Computed values

Within r2SCAN+rVV10, C13H7Cl2N2O2 in P-1 is found to have a nearest-neighbour C–H distance of 1.08 angstrom, a nearest-neighbour O–N distance of 1.26 angstrom, a nearest-neighbour C–N distance of 1.37 angstrom, a shortest C–C bond length of 1.38 angstrom and a nearest-neighbour C–Cl distance of 1.73 angstrom. Within DFT-r2SCAN, Sr2ZnAl in Amm2 is found to have a nearest-neighbour Zn–Al distance of 2.54 angstrom, a nearest-neighbour Sr–Zn distance of 3.30 angstrom and a nearest-neighbour Sr–Al distance of 3.31 angstrom. Within DFT-r2SCAN, SrRh2Ga in R-3m is found to have a nearest-neighbour Rh–Ga distance of 2.51 angstrom, a nearest-neighbour Sr–Rh distance of 3.16 angstrom and a nearest-neighbour Sr–Ga distance of 3.27 angstrom. SrAgPb2Cl8 in P2/m was studied in r2SCAN+rVV10, where its nearest-neighbour Ag–Cl distance equals 2.54 angstrom, its nearest-neighbour Pb–Cl distance equals 2.77 angstrom and its nearest-neighbour Sr–Cl distance equals 2.85 angstrom. Within DFT-r2SCAN, Mg3Sb in Pm-3m is found to have a shortest Mg–Mg bond length of 3.16 angstrom and a nearest-neighbour Mg–Sb distance of 3.16 angstrom. Ba3PtAg2 in P2/m was studied in DFT-r2SCAN, where its shortest Ag–Ag bond length equals 2.88 angstrom and its nearest-neighbour Ba–Pt distance equals 2.96 angstrom. Within r2SCAN+U, RbFeCr2O8 in Pnma is found to have a nearest-neighbour Cr–O distance of 1.58 angstrom, a nearest-neighbour Fe–O distance of 1.98 angstrom and a nearest-neighbour Rb–O distance of 2.89 angstrom. Within r2SCAN+rVV10, CuMnTe2 in P-4m2 is found to have a nearest-neighbour Cu–Te distance of 2.55 angstrom and a nearest-neighbour Mn–Te distance of 2.67 angstrom. Li2Pb3HfS6 in C2/m was studied in DFT-r2SCAN, where its nearest-neighbour Hf–S distance equals 2.56 angstrom, its nearest-neighbour Li–S distance equals 2.64 angstrom and its nearest-neighbour Pb–S distance equals 2.83 angstrom. La3CoIn3Sn2 in P-62m was studied in DFT-r2SCAN, where its nearest-neighbour Co–In distance equals 2.90 angstrom, its nearest-neighbour La–Co distance equals 3.00 angstrom and its nearest-neighbour In–Sn distance equals 3.09 angstrom. Within DFT-r2SCAN, IrPt3Si4 in Pm is found to have a nearest-neighbour Pt–Si distance of 2.39 angstrom and a nearest-neighbour Ir–Si distance of 2.40 angstrom. RbV3F9 in P6/mmm was studied in r2SCAN+U, where its nearest-neighbour V–F distance equals 1.95 angstrom and its nearest-neighbour Rb–F distance equals 3.27 angstrom. Within r2SCAN+rVV10, La2CeBr6 in C2/m is found to have a nearest-neighbour La–Br distance of 2.97 angstrom and a nearest-neighbour Ce–Br distance of 3.06 angstrom. Within DFT-r2SCAN, La2Pd3PtGa2 in P3m1 is found to have a nearest-neighbour Pd–Ga distance of 2.62 angstrom, a nearest-neighbour Pt–Ga distance of 2.62 angstrom, a nearest-neighbour La–Pd distance of 3.04 angstrom and a nearest-neighbour La–Pt distance of 3.06 angstrom. Within DFT-r2SCAN, Zr4Pt2In5 in P2/m is found to have a shortest Pt–Pt bond length of 2.74 angstrom, a nearest-neighbour Zr–Pt distance of 2.75 angstrom, a nearest-neighbour Pt–In distance of 2.84 angstrom and a shortest In–In bond length of 2.95 angstrom. KZr2(AsO4)3 in R-3c was studied in DFT-r2SCAN, where its nearest-neighbour As–O distance equals 1.68 angstrom, its nearest-neighbour Zr–O distance equals 2.06 angstrom and its nearest-neighbour K–O distance equals 2.82 angstrom. Within r2SCAN+rVV10, Rb2Pt3Se4 in Fmmm is found to have a nearest-neighbour Pt–Se distance of 2.47 angstrom and a nearest-neighbour Rb–Se distance of 3.58 angstrom. Within r2SCAN+U+rVV10, Cu5MnBr12 in C2/m is found to have a nearest-neighbour Cu–Br distance of 2.42 angstrom and a nearest-neighbour Mn–Br distance of 2.59 angstrom. ErZnAl in P63/mmc was studied in DFT-r2SCAN, where its nearest-neighbour Zn–Al distance equals 2.55 angstrom and its nearest-neighbour Er–Zn distance equals 3.10 angstrom. Within DFT-r2SCAN, Zr5CuSb3 in P63/mcm is found to have a nearest-neighbour Zr–Cu distance of 2.69 angstrom, a shortest Zr–Zr bond length of 2.91 angstrom and a nearest-neighbour Zr–Sb distance of 2.94 angstrom. Mg5PtAg4 in P4/mmm was studied in DFT-r2SCAN, where its nearest-neighbour Mg–Pt distance equals 2.73 angstrom and its nearest-neighbour Mg–Ag distance equals 2.85 angstrom. Within DFT-r2SCAN, La2CuSi in P21/m is found to have a nearest-neighbour Cu–Si distance of 2.46 angstrom and a nearest-neighbour La–Cu distance of 3.06 angstrom. LiAgCaBr4 in Imma was studied in r2SCAN+rVV10, where its nearest-neighbour Ag–Br distance equals 2.62 angstrom, its nearest-neighbour Li–Br distance equals 2.71 angstrom and its nearest-neighbour Ca–Br distance equals 2.86 angstrom. Within r2SCAN+rVV10, C17H14O3S in P-1 is found to have a nearest-neighbour C–H distance of 1.08 angstrom, a shortest C–C bond length of 1.37 angstrom, a nearest-neighbour C–O distance of 1.40 angstrom and a nearest-neighbour O–S distance of 1.43 angstrom.